Computed values

1. V₂Pd₅ (C2/c), (001) surface, slab thickness = 7.0 Å: hybrid DFT (HSE06) computed Eg 0.00 eV
2. Fe₆CSi₂ (P6̄2m), In_Si defect, 1 in every 6 substituted: HSE12s (remark: doubtful: the cells may differ in a second way, such as a distortion that only some of them made, so their differences needn't come from the stated change) D(E) averaged from about 0.4 eV below to about 0.4 eV above EF 0.293 states/eV per atom, spin polarisation near the Fermi level -16.34 %
3. Ti₅Co₄Al (P4/mmm), (101) surface, slab thickness = 11.3 Å: DFT (PBEsol) E_surf 2.47 J/m²
4. La₃InGa (Fmmm): DFT (LDA) volume 28.4 Å³/atom
5. RhPt2Zn (R-3m): r2SCAN+D3(BJ) magnetic moment 0.34 Bohr magnetons per atom
6. Mn₃Co (Fm3̄m): DFT (PBEsol) (remark: doubtful) magnetic moment 1.41 Bohr magnetons per atom
7. Sc4Ru3Si, (110) film, about 9 Å thick (on the ordered crystal's own axes), with Ni for the outermost Ru: HSE03 computed Eg 0.00 eV
8. Zr₅NbC₆ (C2/m), neutral Bᵢ defect, supercell of 36 atoms: DFT (r2SCAN) maximum host-atom displacement Δr_max 0.454 angstrom
9. In₃Ga₅P₇As (Pmm2), Al_Ga defect (site 4 of 5), 1 in every 10 substituted: DFT (PBEsol) computed largest energy gap near the Fermi level 0.956 eV, computed gap between the highest occupied and lowest unoccupied levels 0.956 eV
10. CaCuAl (Pnma), (100) surface, slab thickness = 3.5 Å: WC (remark: doubtful) D(E) averaged from about 0.2 eV below to about 0.2 eV above EF 0.655 states/eV per atom
11. Nb₅Sn (Cmmm), (100) surface, slab thickness = 9.2 Å: hybrid DFT (HSE06) computed Eg 0.00 eV
12. C11b Cr₂Al (I4/mmm): AM05 D(E) averaged from about 0.4 eV below to about 0.4 eV above EF 0.796 states/eV per atom
13. Nb₂AlC MAX phase, Cd_Al defect, 12.5% Cd doping: hybrid DFT (HSE06) D(E) averaged from about 0.4 eV below to about 0.4 eV above EF 0.311 states/eV per atom
14. Ti₅NbAl₆ (Immm), Si_Al defect (next to 4 Al, 2 Nb and 6 Ti), 1 in every 18 substituted: HISS D(E) averaged from about 0.4 eV below to about 0.4 eV above EF 0.436 states/eV per atom
15. V₂IrC (P6₃/mmc), (112̄0) surface, slab thickness = 7.1 Å: DFT (r2SCAN) work function 4.23 eV
16. NiGaF₆ (R3̄), (101̄0) surface, slab thickness = 4.2 Å: DFT (r2SCAN) ionization energy 9.80 eV